Computed values

Hf–Si–N–O glass (18.2 at.% Hf, 18.2 at.% Si, 18.2 at.% N and 45.5 at.% O), Sn incorporated on the Si site (Sn_Si) by HSE06 hybrid DFT (remark: this method missed its lab check in oxides; a learned potential made the glass; often inside a band) → standard deviation over sites of the vertical level above valence band (charge -1 to -2) 0.83 eV
amorphous AlN, Ni on Al's site by HSE06 hybrid DFT (remark: this method missed its lab check in oxides; a learned potential made the glass; only 2 of 6 sites gave a value) → standard deviation over sites of the vertical level above valence band (charge +1 to 0) 0.20 eV
La–O glass (40 at.% La and 60 at.% O), Cr incorporated on the La site (Cr_La) by HSE06 hybrid DFT (remark: this method missed its lab check; a learned potential made the glass; only 3 of 6 sites gave a value; often inside a band) → standard deviation over sites of the vertical level above valence band (charge +2 to +3) 0.08 eV
Al–Hf–O glass (25 at.% Al, 12.5 at.% Hf and 62.5 at.% O), missing Al atom (v_Al) by HSE06 hybrid DFT (remark: this method missed its lab check; a learned potential made the glass) → standard deviation over sites of the vertical level above valence band (charge -2 to -3) 0.38 eV
Zr–Al–O glass (18.2 at.% Zr, 18.2 at.% Al and 63.6 at.% O), H in an interstitial position (Hᵢ) by HSE06 hybrid DFT (remark: this method missed its lab check; a learned potential made the glass) → standard deviation over sites of the vertical level above valence band (charge -1 to 0) 0.21 eV
silicon-nitrogen glass (42.9 at.% Si and 57.1 at.% N), Ag incorporated on the Si site (Ag_Si) by HSE06 hybrid DFT (remark: this method missed its lab check in oxides; a learned potential made the glass) → standard deviation over sites of the vertical level above valence band (charge 0 to -1) 0.49 eV, standard deviation over sites of the vertical level above valence band (charge -1 to -2) 0.16 eV, standard deviation over sites of the vertical level above valence band (charge -2 to -3) 0.37 eV, standard deviation over sites of the vertical level above valence band (charge -3 to -2) 0.20 eV
amorphous ZnSnO3, O vacancy by HSE06 hybrid DFT (remark: this method missed its lab check; a learned potential made the glass; only 2 of 6 sites gave a value) → standard deviation over sites of the vertical level above valence band (charge -2 to -1) 0.17 eV
In–Ga–Zn–O glass (14.3 at.% In, 14.3 at.% Ga, 14.3 at.% Zn and 57.1 at.% O), Tl incorporated on the In site (Tl_In) by HSE06 hybrid DFT (remark: this method missed its lab check; a learned potential made the glass) → standard deviation over sites of the vertical level above valence band (charge -1 to 0) 0.63 eV, standard deviation over sites of the vertical level above valence band (charge -2 to -1) 0.42 eV